tetragonal NaLiTe (P4/nmm) was studied in DFT (r2SCAN), where its magnetic moment equals 0.0 μB/atom.
tetragonal FeVS₄ (I4̄) was studied in DFT (r2SCAN), where its magnetic moment equals 0.0 μB/atom.
Within r²SCAN+U, orthorhombic InAl₂TiO₆ (Pnnm) is found to have a magnetic moment of 0.0 μB/atom.
cubic ScPtAs (F4̄3m) was studied in DFT (r2SCAN), where its magnetic moment equals 0.0 μB/atom.
Within DFT (r2SCAN), monoclinic Hf₂Sn₄Nb₂O₁₃ (P2₁) is found to have a magnetic moment of 0.0 μB/atom.
Within r²SCAN+rVV10, cubic Cu₃AsTe₄ (P4̄3m) is found to have a magnetic moment of 0.0 μB/atom.
tetragonal AlTaSiO₆ (I4₁md) was studied in hybrid DFT (HSE06), where its magnetic moment equals 0.0 μB/atom.
Within DFT (r2SCAN), tetragonal Ba₂Fe₃IrAs₄ (P4/nmm) is found to have a magnetic moment of 0.0 μB/atom.